DFT results

* film of GeS(100) on SiC(110) [F-43m]: r2SCAN+rVV10 with HSE06 band edges hole barrier from GeS into SiC 0.702 eV, electron barrier from SiC into GeS 0.166 eV
* film of CaWO4(001) on SrMoO4(001): r2SCAN+rVV10 with HSE06 band edges hole barrier from CaWO4 into SrMoO4 0.0114 eV, electron barrier from SrMoO4 into CaWO4 0.410 eV
* film of SrSe(100) on ZrCoBi(110), fit 2: r2SCAN+rVV10 with HSE06 band edges hole barrier from SrSe into ZrCoBi -1.81 eV, electron barrier from ZrCoBi into SrSe -0.170 eV
* P3121 BeF2(10-10) on Fm-3m HfO2(110): r2SCAN+rVV10 with HSE06 band edges hole barrier from BeF2 into HfO2 -3.62 eV, electron barrier from HfO2 into BeF2 2.01 eV
* film of NaBr(100) on KAuO2(010): r2SCAN+rVV10 with HSE06 band edges hole barrier from NaBr into KAuO2 -2.66 eV, electron barrier from KAuO2 into NaBr -0.227 eV
* film of GdAlO3(110) on rhombohedral LaAlO3(0001), fit 3: r2SCAN+rVV10 with HSE06 band edges (remark: 4f levels left out) hole barrier from GdAlO3 into LaAlO3 -0.208 eV, electron barrier from LaAlO3 into GdAlO3 1.39 eV
* film of cubic ZnS(110) on ZnAl2Se4(100): r2SCAN+rVV10 with HSE06 band edges hole barrier from ZnS into ZnAl2Se4 -0.108 eV, electron barrier from ZnAl2Se4 into ZnS 0.0674 eV
* film of KCl(100) on Cu2HgSiTe4(001): r2SCAN+rVV10 with HSE06 band edges hole barrier from KCl into Cu2HgSiTe4 -3.32 eV, electron barrier from Cu2HgSiTe4 into KCl 2.58 eV
* film of AlF3(01-12) on CaO(100): r2SCAN+rVV10 with HSE06 band edges hole barrier from AlF3 into CaO -8.37 eV, electron barrier from CaO into AlF3 -2.94 eV
* film of perovskite CaSnO3(100) on Ga2AsP(112) [zincblende (110)]: r2SCAN+rVV10 with HSE06 band edges hole barrier from CaSnO3 into Ga2AsP -3.74 eV, electron barrier from Ga2AsP into CaSnO3 -1.29 eV
* film of KMgF3(100) on NaErS2(10-14): r2SCAN+rVV10 with HSE06 band edges (remark: 4f levels left out) hole barrier from KMgF3 into NaErS2 -4.57 eV, electron barrier from NaErS2 into KMgF3 2.09 eV
* film of TiO2(100) [P4_2/mnm] on BaI2(001), fit 2: r2SCAN+rVV10 with HSE06 band edges hole barrier from TiO2 into BaI2 -2.16 eV, electron barrier from BaI2 into TiO2 -2.68 eV
* Fm-3m KF(100) on R-3m KPrO2(10-14): r2SCAN+rVV10 with HSE06 band edges (remark: 4f levels left out) hole barrier from KF into KPrO2 -3.24 eV, electron barrier from KPrO2 into KF 0.137 eV
* film of cubic CdS(110) on Zn3P2(100), fit 2: r2SCAN+rVV10 with HSE06 band edges hole barrier from CdS into Zn3P2 -1.55 eV, electron barrier from Zn3P2 into CdS -0.607 eV
* Pm-3m KZnF3(110) on Fm-3m Ba2MgWO6(110), fit 2: r2SCAN+rVV10 with HSE06 band edges hole barrier from KZnF3 into Ba2MgWO6 -1.57 eV, electron barrier from Ba2MgWO6 into KZnF3 0.523 eV
* film of Si(100) on AlNbO4(20-1): r2SCAN+rVV10 with HSE06 band edges hole barrier from Si into AlNbO4 2.66 eV, electron barrier from AlNbO4 into Si -1.34 eV